| Crystal | Case | Functional | Remark | Electron-impact ionization rate constant (Maxwellian EEDF, T_e = 2 eV) [m³/s] | Electron-impact ionization rate constant (Maxwellian EEDF, T_e = 3 eV) [m³/s] | Electron-impact ionization rate constant (Maxwellian EEDF, T_e = 5 eV) [m³/s] | Electron-impact ionization rate constant (Maxwellian EEDF, T_e = 10 eV) [m³/s] |
|---|---|---|---|---|---|---|---|
| gaseous P(SiMe3)Cl2 | name: dichloro(trimethylsilyl)phosphine | binary-encounter-Bethe (BEB) theory on Hartree-Fock orbitals with an ωB97M-V threshold | not checked against measurements | 5.4e-16 | 4.2e-15 | 2.8e-14 | 1.5e-13 |